- CaMg2Hg3O6 (C2/m): GGA-PBEsol (remark: doubtful) mean electron effective mass 0.51 electron masses
- C15 PuNi2: r²SCAN net magnetic moment 1.73 μB per atom